Computed values

- Na3Mg2TaO6 in C2/m: r²SCAN calculated direct gap Eg,dir with spin-orbit coupling included 5.00 eV
- VFe6Al5 in P2/m: r²SCAN largest local spin moment inside an integration sphere 2.08 Bohr magnetons, ΔE (lowest non-altermagnetic order minus lowest altermagnetic order) -30 meV per magnetic atom
- Mg2Cu5Zn5 in Pmmm: r²SCAN unscreened Drude plasma energy 7.12 eV, minimum unscreened ħω_p over polarizations 6.56 eV, lowest-energy plasmon 12.11 eV, −Re(ε)/Im(ε) at a wavelength of 633 nm 1.2, solar absorptance of an opaque sample 23 %, visible light transmission (VLT) through a 10 nm film 28 %
- La2Pt3ZnSi4 in P-4m2: r²SCAN perceptual lightness L* 72, CIELAB red-green coordinate a* -2, b* 0.00, C*ab 2
- Rh2CrSn in P4/mmm: r²SCAN unscreened Drude plasma energy 3.71 eV, lowest-energy plasmon 14.20 eV, −Re(ε)/Im(ε) at a wavelength of 633 nm 0.11, solar absorptance of an opaque sample 42 %, visible light transmission (VLT) through a 10 nm film 23 %, spectral width of the hyperbolic regime 0.00 eV
- C3H5N5O6 in P-1: r2SCAN+rVV10 ΔE(VB1–VB2) 0.03 eV
- Rb3Sr2NpSe6 in C2/m, 237Np Mössbauer spectrum: r2SCAN+rVV10 δ(Np) relative to NpAl2 -12 mm/s
- ScZrZn in I4mm: r²SCAN resistivity–mean free path product along the worst axis 29.3 ×10⁻¹⁶ Ω m²